GGA-PBEsol predicts that Sc_Ca (9-fold site) in Ca3Ni2Ga3 (P21/m) (1 in 12) has a ΔE_sub of -0.25 eV.